compound & system & method & remark & result \\
\hline
In-Ga-Zn oxide (amorphous, 4:2:3 metal atomic ratio) & O atom (bonded to 2 In and 2 Zn; 3.03 Å from the defect) at an O vacancy holding one H (charge +1; as H on metal; the missing O was bonded to 1 In, 1 Ga and 2 Zn; nearest metals Zn at 1.9 Å, Zn at 2.0 Å, Ga at 2.9 Å, Ga at 3.0 Å and In at 3.7 Å) & LAK on r²SCAN geometries & such values missed their lab check; a learned potential made the glass; includes a lasting rearrangement of the glass & ¹⁷O quadrupole coupling C_Q (eQV_zz/h) 2.58 MHz \\
bare W(110) & reaction [C5H7O2]* + WCl5 → Cl* + [C5H7O2]WCl4* at a full inhibitor layer of acetylacetone (enol) (bound by Hacac → C5H7O2* + ½ H2; 2.7 per nm²), 1.48 nm² cell & r²SCAN+rVV10 & not checked against measurements; from a constrained structure, not a true saddle; the top may be a constrained point on the way into the layer & TS energy relative to separated reactants -0.19 eV \\
NH$_2$ on Ru(0001) bearing a (2×2) quarter layer of O at hcp sites & non-dissociative adsorption, θ = 0.99 nm⁻² & r²SCAN+rVV10 & - & shortest interfacial N-Ru bond, adsorbate N to substrate Ru 2.07 angstrom; largest-magnitude change in N-H bond length on adsorption (signed) -0.010 angstrom \\
hydroxylated α-cristobalite SiO$_2$(101) with 4.9 single silanols per nm² & reaction O-H* + SiH3(NSi2H6) → O-SiH3* + disilazane (first ligand exchange), A = 1.63 nm² per surface cell & r²SCAN+rVV10 & - & net charge of the reacting O atom from Bader analysis of the transition state -1.58 e; net charge of the reacting H atom from Bader analysis of the transition state 0.54 e; net charge of the reacting Si atom from Bader analysis of the transition state 2.88 e; net charge of the reacting N atom from Bader analysis of the transition state -2.19 e \\